Q: What does r²SCAN+SOC give for Ga<sub>3</sub>AlInBi<sub>3</sub>Sb<sub>2</sub> (P1) (remark: doubtful: it includes the strain energy of another functional's geometry)?
A: The mixing energy relative to Ga<sub>3</sub>Al<sub>2</sub>Bi<sub>3</sub>Sb<sub>2</sub> and Ga<sub>3</sub>In<sub>2</sub>Bi<sub>3</sub>Sb<sub>2</sub> in the C2 structure is 1.288 meV atom⁻¹.